| formula | space group | case | theory | remark | Hall carrier density at 295 K from the absolute value of the average Hall coefficient [×10²² cm⁻³] | Hall mobility at 295 K normalized to a 1 nm mean free path [cm²/(V s)] |
|---|---|---|---|---|---|---|
| PbTaS2 | P63/mmc | r2SCAN structure | HSE06 + Boltzmann transport with a constant mean free path | the same calculation in r2SCAN missed its lab check; may not be converged; so anisotropic that a polycrystal's value can lie far from the mean | 0.683 | 4.33 |
| hcp strontium | P6₃/mmc | DFT-r2SCAN optimised crystal structure | r2SCAN + SOC + Boltzmann transport with a constant mean free path | the same calculation in r2SCAN missed its lab check | 0.535 | 4.13 |